Computed values

breithauptite (nickel antimonide) (space group P63/mmc) / DFT (PBEsol) / B_0 129 GPa
CuPtWTi (space group P4mm) / DFT (PBEsol) (remark: doubtful: the cell is unstable against strain in DFT) / single-crystal elastic constant C11 209.1 GPa / single-crystal elastic constant C12 268.8 GPa / single-crystal elastic constant C13 182.1 GPa / single-crystal elastic constant C33 327.9 GPa / single-crystal elastic constant C44 98.23 GPa
body-centered cubic rubidium / DFT (r2SCAN) / B_0 3 GPa [measured: bulk modulus = 2.6 GPa (cubic, 298 K)]
alpha-zirconium (space group P63/mmc), +2% biaxial strain in the (0001) plane / DFT (PBEsol) / ab-plane ρ × λ 15.08 10⁻¹⁶ Ω m² / ρ_0λ along c 11.10 10⁻¹⁶ Ω m² / total energy per atom referenced to zero strain 8.748 meV/atom / mean biaxial stress (tension positive) 2.979 GPa